Simulation summary

Within r²SCAN+rVV10, Ru2AgCsO6 (P-31m, trigonal) is found to have a formation energy from the elements of -1.04 eV/atom.
LB4 (C2, monoclinic) was studied in r2SCAN meta-GGA, where its formation energy from the elements equals -2.53 eV/atom. In the lab, Li2B4O7 (I41cd) shows a formation enthalpy of -804 kcal/mol (298 K).
Within HSE06 hybrid DFT, 4H-barium manganese trioxide is found to have a formation energy from the elements of -2.29 eV/atom.
Ga3Fe6Co3O16 (R3m, rhombohedral) was studied in r²SCAN+U, where its formation energy from the elements equals -1.73 eV/atom.
Ga4Ir2Li (P4/mmm, tetragonal) was studied in r2SCAN meta-GGA, where its formation energy from the elements equals -0.50 eV/atom.
Within r2SCAN meta-GGA, ZnNd2O4 (Pmm2, orthorhombic) is found to have a formation energy from the elements of -2.93 eV/atom.
cubic double perovskite CrAgCs2Br6 was studied in r²SCAN+U, where its formation energy from the elements equals -1.34 eV/atom.
Within r²SCAN+U, CoRuCl6 (C2) is found to have a formation energy from the elements of -0.84 eV/atom.
Within r²SCAN+rVV10, MnVO4 (I41md) is found to have a formation energy from the elements of -2.40 eV/atom.
TcWK2O6 (Fm-3m, cubic) was studied in r2SCAN meta-GGA, where its formation energy from the elements equals -2.15 eV/atom.
Within DFT (PBE), Zn4CsAs3 (P4/mmm, tetragonal) is found to have a formation energy from the elements of -0.31 eV/atom.
MgCO3 (P6322) was studied in r²SCAN0, where its formation energy from the elements equals -2.18 eV/atom. Experiment gives MgCO3 (trigonal, R-3c) a formation enthalpy of -1096 kJ/mol.